Calculated properties

BaCuSi (P-6m2), (11-20) surface, 8.2 Å film / DFT (PBEsol) / density of states within about 0.2 eV of the Fermi level: 0.789 states/eV per atom
Ba2VO4 (I4/mmm, No. 139), (001) surface, 6.6-Å-thick slab / DFT-LDA / density of states within about 0.2 eV of the Fermi level: 0.441 states/eV per atom / spin polarisation near the Fermi level: 81.74 % / largest spin moment on one atom: 0.617 μB
Ca3Mg2In3 (Immm, No. 71), (010) surface, 4.9-Å-thick slab / r²SCAN+D3(BJ)-ATM (remark: doubtful) / density of states within about 0.2 eV of the Fermi level: 0.347 states/eV per atom
LaFeIrSi2 (I-4m2) / DFT (PBEsol) / density of states within about 0.2 eV of the Fermi level: 0.553 states/eV per atom / shear modulus (Hill average): 90.63 GPa / Young's modulus (Hill average): 225.2 GPa / elastic constant C11: 272.6 GPa / elastic constant C12: 109.5 GPa / elastic constant C13: 93.56 GPa
CaPdAgSi2 (I-4m2) / HSEsol / density of states within about 0.2 eV of the Fermi level: 0.359 states/eV per atom
Pd6Sb2P (P-62m, No. 189), (10-10) surface, 18.0-Å-thick slab / HSEsol / density of states within about 0.2 eV of the Fermi level: 0.343 states/eV per atom
ThPt2 (I4/mmm, No. 139), (100) surface, 8.3-Å-thick slab / DFT (r2SCAN) / density of states within about 0.2 eV of the Fermi level: 0.591 states/eV per atom
Ta2BSe2 (R-3m, No. 166), ultrathin sheet, 1L / TASK / density of states within about 0.2 eV of the Fermi level: 0.274 states/eV per atom